First-principles data

DFT-PBE run on PtPdF8 (platinum palladium fluoride) [No. 5], ε_[100] = +0.5%, uniaxial finished: strain energy = -0.013 meV atom⁻¹, σ (uniaxial, tension positive) = 0.151 GPa
DFT (LDA) run on In2PAs [P-4m2], +4.5% uniaxial strain along [001] finished: lowest optical phonon frequency at Γ (imaginary shown as negative) = 57.78 cm^-1
DFT-r2SCAN run on In4P3As [Pm] finished: S-wave velocity of the polycrystalline material = 2.577 km/s, Debye temperature (elastic) = 287.3 K
LDA (VWN) run on cubic Laves phase YIr2, under biaxial strain of -0.5% in the (001) plane finished: computed band gap E_g = 0.00 eV; vs experimental value: unstrained YIr2 (Fd-3m): band gap = 0 eV (a metal, no gap)